Computed values

When cubic AuIn2 (Fm-3m, cubic) is calculated with DFT-LDA, the density of states within about 0.2 eV of the Fermi energy is 0.333 states/eV per atom and the Fermi velocity averaged over the Fermi surface is 11.68 10⁵ m/s.